{"compound": "empty V site on the Si-terminated C40 VSi₂(101̄2) surface", "system": "lowest-energy termination, no surface reconstruction", "method": "PBEsol", "remark": "the same calculation in r2SCAN missed its lab check on pure metals' adatoms; its lowest form is Si vacancy plus Si on V's site; a lower path may exist; uses lower magnetic states in which it wasn't relaxed; this ideal face wouldn't be stable in equilibrium", "migration energy along [010] [eV]": 3.50, "Q_∥ (E_f + E_m) for diffusion parallel to [010], stoichiometric crystal at 300 °C [eV]": 4.48, "migration energy in the [010] direction referenced to the lowest metastable state on the path [eV]": 3.01, "diffusion barrier E_m perpendicular to [010] [eV]": 3.89, "sum of formation and migration energies for diffusion across [010], stoichiometric composition at 300 °C [eV]": 4.87, "diffusion barrier across [010] measured from the lowest-energy metastable state on the pathway [eV]": 3.33}
{"compound": "TiN", "space_group": "Fm3̄m", "system": "vacancy-mediated migration of Ca, replacing titanium, with a titanium-site vacancy as its partner", "method": "PBEsol on r2SCAN geometries", "remark": "not checked against measurements; activation energies built on it missed their lab check", "barrier to long-range 3D migration [eV]": 3.86, "highest saddle-point energy for solute jumps, relative to the most stable solute–vacancy pair [eV]": 3.25}
{"compound": "TaN", "space_group": "P6̄2m", "system": "vacancy-mediated migration of Ti, replacing tantalum, with a tantalum-site vacancy as its partner", "method": "optB86b-vdW on r2SCAN geometries", "remark": "not checked against measurements; activation energies built on it missed their lab check", "in-plane migration barrier, (001) plane [eV]": 3.80, "E_m (3D), upper bound [eV]": 4.02, "highest saddle-point energy for solute jumps, relative to the most stable solute–vacancy pair [eV]": 2.80}
{"compound": "Nb₄N₃", "space_group": "I4/mmm", "system": "Au hopping between interstitial positions", "method": "r2SCAN", "remark": "not checked against measurements", "in-plane migration barrier, (001) plane [eV]": 3.42, "E_m (3D), upper bound [eV]": 4.00, "solution energy at the highest saddle point, relative to bulk Au [eV]": 8.67}
{"compound": "W2C", "space_group": "P-31m", "system": "Ge migration by the vacancy mechanism, on W's site, paired with a vacancy of W", "method": "PBEsol on r2SCAN geometries", "remark": "not checked against measurements; activation energies built on it missed their lab check", "migration energy along [001] [eV]": 3.16, "E_m (3D), upper bound [eV]": 3.68, "highest saddle-point energy for solute jumps, relative to the most stable solute–vacancy pair [eV]": 3.02}
{"compound": "TiSi2", "space_group": "Cmcm", "system": "Ni migration by the interstitial mechanism, axes a < c < b", "method": "RPBE on r2SCAN geometries", "remark": "not checked against measurements", "in-plane migration barrier, (010) plane [eV]": 3.03, "E_m (3D), upper bound [eV]": 3.39, "solution energy at the highest saddle point, relative to bulk Ni [eV]": 3.03}
{"compound": "Ag", "space_group": "Fm3̄m", "system": "vacancy-mediated migration of Ir, replacing silver, with a silver-site vacancy as its partner", "method": "optB86b-vdW on r2SCAN geometries", "remark": "not checked against measurements", "barrier to long-range 3D migration [eV]": 1.46, "highest saddle-point energy for solute jumps, relative to the most stable solute–vacancy pair [eV]": 1.46, "E_b(solute–vacancy), with E_b > 0 for attraction [eV]": 0.03}
{"compound": "Si vacancy on the Si/W-terminated (110) surface of C11b WSi₂", "system": "bulk-terminated surface", "method": "r2SCAN", "remark": "this method missed its lab check on pure metals' adatoms; this ideal face wouldn't be stable in equilibrium", "migration energy along [1̄10] [eV]": 0.73, "diffusion barrier E_m perpendicular to [1̄10] [eV]": 0.73}